{"compound": "AlAu2Ti", "space_group": "No. 123", "system": "(110) surface plane, 4.3 Å thick film", "method": "DFT-r2SCAN", "magnetization M [Bohr magnetons per atom]": 0.32}
{"compound": "HfMoN4Ti2", "space_group": "No. 164", "system": "(11-20) surface plane, 5.9 Å thick film", "method": "DFT-r2SCAN", "remark": "doubtful: the cells may differ in a second way, such as a distortion that only some of them made, so their differences needn't come from the stated change", "surface energy σ [J m-2]": 2.11}
{"compound": "F6HgNi", "space_group": "No. 148", "system": "substitutional gallium impurity at the mercury site, 1-in-4 replacement", "method": "DFT-PBEsol", "calculated energy gap between occupied and unoccupied states [eV]": 0.000}
{"compound": "MnFe3Co", "space_group": "Imm2", "system": "(010) surface, 5.2 Å film", "method": "PBEsol+DMFT", "largest persistent d-electron local moment in the paramagnet [μB]": 3.354, "maximum instantaneous local moment of a d shell [μB]": 3.554}
{"compound": "RuSnSe", "space_group": "P21/c", "method": "DFT-r2SCAN", "ΔHf [eV atom⁻¹]": -0.26}
{"compound": "Ga2PtY2", "space_group": "No. 12", "method": "DFT-HSE06", "remark": "doubtful: it includes the strain energy of another functional's geometry", "ΔHf [eV atom⁻¹]": -1.05}
{"compound": "HfPtS2Se2", "space_group": "P-3m1", "system": "Sb substituting for Se, 1 in 8", "method": "r2SCAN+rVV10", "energy of substitution [eV]": 1.04}
{"compound": "Ca3Ge3Pd", "space_group": "No. 63", "system": "neutral carbon in an interstitial position, 28-atom supercell, referenced to the pure elements", "method": "MACE-MPA-0 (machine-learned potential)", "E_form [eV]": 1.92}
{"compound": "MoTe8V2W", "space_group": "No. 156", "method": "vdW-DF-cx", "remark": "doubtful: the moment doesn't fit the electron count, so bands are partly filled on this k-mesh", "largest single-site spin moment (m_max) [μB]": 1.119}
{"compound": "Ta2W5", "space_group": "C2/m", "method": "r2SCAN+SOC", "remark": "doubtful: it includes the strain energy of another functional's geometry", "ΔHf [eV atom⁻¹]": -0.09}
{"compound": "NbCoGe", "space_group": "Pnma", "system": "(001) surface, 10.6 Å film", "method": "DFT-PBEsol", "surface energy σ [J m-2]": 3.02}
{"compound": "zirconium monotelluride", "system": "neutral zirconium-on-tellurium antisite in a sheet, in the zirconium-rich limit, using a cell of 36 atoms", "method": "PET-OMat-S (machine-learned potential)", "E_form [eV]": 1.53}